Rb₂Sn₂SbAs (P3m1)
functional: r2SCAN+rVV10
m_h (∥ ab): 0.81 m₀
c-axis hole effective mass: 0.17 m₀

RbSr2BiO5 (Immm)
functional: r2SCAN meta-GGA
enthalpy of formation: -2.1 eV atom⁻¹

SrEuVO₂Br₂ (I4mm)
functional: HSE06 hybrid DFT
computed band gap: 2.0 eV

BaLu₂PdO₅ (barium lutetium palladium oxide) (P4/mbm)
functional: r2SCAN meta-GGA
energy above hull (E_hull): 37 meV/atom
cohesion energy: 6.14 eV atom⁻¹
D_calc: 9.32 g/cm3